Calculated properties

1. Pb2SnI6 (No. 166): r2SCAN+rVV10 density ρ 5.713 g/cm^3, mean nearest-neighbor separation 3.219 angstrom, a-axis lattice constant 4.531 angstrom, lattice parameter c 63.50 angstrom, average distance from the I site to its 3 nearest neighbors 3.219 angstrom
2. CaCdHgF6 (No. 44): r2SCAN density ρ 6.346 g/cm^3, mean nearest-neighbor separation 2.349 angstrom, a-axis lattice constant 3.855 angstrom, lattice parameter b 5.468 angstrom, lattice parameter c 11.60 angstrom, average distance from the Cd site to its 8 nearest neighbors 2.345 angstrom